DFT results

Crystal  Symmetry  Case  Method  Remark  Result
Sr3MnN3  Cmcm  cadmium-for-manganese substitution, site fraction 1/4  AM05  -  total magnetic moment per cell 2.951 μ_B; highest spin moment of any atom 1.359 μ_B
2H-YCuO2  -  nickel-for-copper substitution, site fraction 1/8  r²SCAN  -  total magnetic moment per cell 1.002 μ_B; highest spin moment of any atom 0.916 μ_B
LiSrCuF6  P312  neutral fluorine vacancy defect, 27-atom supercell  GGA-PBEsol  -  total magnetic moment per cell 5 μ_B; highest spin moment of any atom 1.117 μ_B
CuSn2GaO4  C2/m  neutral Cu-on-Sn antisite, 32-atom cell  GGA-PBEsol  doubtful: the moment doesn't fit the electron count, so bands are partly filled on this k-mesh  total magnetic moment per cell 0.709 μ_B; highest spin moment of any atom 0.371 μ_B
LiAgAl2Se4  I-4  tin-for-aluminum substitution (site 2 of 2), site fraction 1/8  GGA-PBEsol  doubtful  total magnetic moment per cell 0.096 μ_B; highest spin moment of any atom 0.016 μ_B
Ba2LaTaO6  C2/m  Sc substituting for Ta, 1 in 4  optB88-vdW  -  total magnetic moment per cell 2 μ_B; highest spin moment of any atom 0.239 μ_B
monoclinic GaTe  C2/m  Hg substituting for Ga (site 1 of 3), 5.56% Hg  HSE06+D3(BJ)  doubtful  total magnetic moment per cell 0.492 μ_B; highest spin moment of any atom 0.060 μ_B
ICl  Cm  sulfur-for-chlorine substitution (2-fold site), site fraction 1/16  rVV10  doubtful: it relaxed to a cell whose proportions differ from the given one's by over 8%  total magnetic moment per cell 1 μ_B; highest spin moment of any atom 0.368 μ_B
Cu2HgSiS4  Pmn21  Sb substituting for Hg, 1 in 4  WC  -  total magnetic moment per cell 0.999 μ_B; highest spin moment of any atom 0.476 μ_B
Zn2PBr  P-4m2  neutral bromine vacancy defect, 32-atom supercell  r²SCAN  -  total magnetic moment per cell 0.995 μ_B; highest spin moment of any atom 0.027 μ_B
Ga5AlNP5  Pm  neutral Ga vacancy (site 5 of 5), 24-atom cell  PBEsol+D3(BJ)  doubtful  total magnetic moment per cell 0.988 μ_B
SrI2  Pbca  Te substituting for I (3-fold site), 1 in 16  GGA-PBEsol  -  total magnetic moment per cell 1 μ_B
Rb2LaBiSe4  P2/m  neutral rubidium-on-lanthanum antisite defect, 32-atom supercell  MVS  doubtful: the moment doesn't fit the electron count, so bands are partly filled on this k-mesh  total magnetic moment per cell 1.463 μ_B; highest spin moment of any atom 0.064 μ_B
BaPbHgO2Br2  Cm  lithium-for-mercury substitution, site fraction 1/4  GGA-PBEsol  doubtful: the moment doesn't fit the electron count, so bands are partly filled on this k-mesh  total magnetic moment per cell 0.786 μ_B; highest spin moment of any atom 0.123 μ_B
argyrodite Li6PO5Cl  -  neutral native chlorine interstitial, 52-atom supercell  GGA-PBEsol  -  total magnetic moment per cell 1 μ_B; highest spin moment of any atom 0.376 μ_B
Mg3Cd2ZnTe6  P-4m2  antimony-for-tellurium substitution (site 2 of 3), site fraction 1/24  GGA-PBEsol  doubtful  total magnetic moment per cell 1 μ_B; highest spin moment of any atom 0.274 μ_B
ilmenite NiTiO3  R-3  silicon-for-titanium substitution, site fraction 1/8  r2SCAN+rVV10  not the ground state  total magnetic moment per cell 16 μ_B; highest spin moment of any atom 1.655 μ_B
LaAlB2O6  R-3  titanium-for-lanthanum substitution, site fraction 1/4  LDA  -  total magnetic moment per cell 1 μ_B; highest spin moment of any atom 1.057 μ_B
NaMnBi  P4/nmm  germanium-for-bismuth substitution, site fraction 1/8  r²SCAN  doubtful  total magnetic moment per cell 0.111 μ_B; highest spin moment of any atom 4.354 μ_B
Hf2SnGeO8  Pm  nitrogen-for-oxygen substitution (site 5 of 8), site fraction 1/16  GGA-PBEsol  -  total magnetic moment per cell 1 μ_B; highest spin moment of any atom 0.622 μ_B
ZnVF5  C2/c  oxygen-for-fluorine substitution (site 1 of 3), doped with 5% oxygen  r²SCAN  -  total magnetic moment per cell 7 μ_B; highest spin moment of any atom 1.626 μ_B
CN  Pnnm  beryllium-for-nitrogen substitution, site fraction 1/16  mTASK  -  total magnetic moment per cell 0.999 μ_B; highest spin moment of any atom 0.268 μ_B
Nb2C  P-3m1  manganese-for-niobium substitution, site fraction 1/18  BLYP  doubtful  total magnetic moment per cell 1.99 μ_B
breyite (CaSiO3)  P-1  antimony-for-silicon substitution (site 1 of 3), site fraction 1/6  r2SCAN+rVV10  -  total magnetic moment per cell 1 μ_B; highest spin moment of any atom 0.210 μ_B
ordered In1.5Ga0.5O3  R-3  magnesium-for-gallium substitution (site 1 of 2), site fraction 1/4  r2SCAN-L  -  total magnetic moment per cell 1 μ_B; highest spin moment of any atom 0.052 μ_B
LaCrP2O8  P-3  neutral oxygen vacancy defect (3-fold site), 36-atom supercell  r²SCAN  -  total magnetic moment per cell 9 μ_B; highest spin moment of any atom 2.564 μ_B
UNCl  P4/nmm  sulfur-for-nitrogen substitution, site fraction 1/8  OFR2  -  total magnetic moment per cell 17 μ_B; highest spin moment of any atom 2.227 μ_B
MgVO2  I41/amd  calcium-for-magnesium substitution, site fraction 1/8  BLYP  -  total magnetic moment per cell 0.001 μ_B; highest spin moment of any atom 2.364 μ_B
KNa2YCl6  R3  neutral Na vacancy (site 1 of 2), 30-atom cell  GGA-PBEsol  -  total magnetic moment per cell 1 μ_B; highest spin moment of any atom 0.202 μ_B
HfSnO4  Pmn21  nitrogen-for-oxygen substitution (next to 2 Hf and 1 Sn), doped with 6.25% nitrogen  LDA  -  total magnetic moment per cell 1 μ_B; highest spin moment of any atom 0.617 μ_B
V2Si2O7  C2/m  gallium-for-silicon substitution, site fraction 1/6  r²SCAN  -  total magnetic moment per cell 11 μ_B; highest spin moment of any atom 1.549 μ_B
MgZnSSe  Cm  copper-for-zinc substitution (next to 1 S and 3 Se), site fraction 1/8  AM05  doubtful: the moment doesn't fit the electron count, so bands are partly filled on this k-mesh  total magnetic moment per cell 0.625 μ_B; highest spin moment of any atom 0.202 μ_B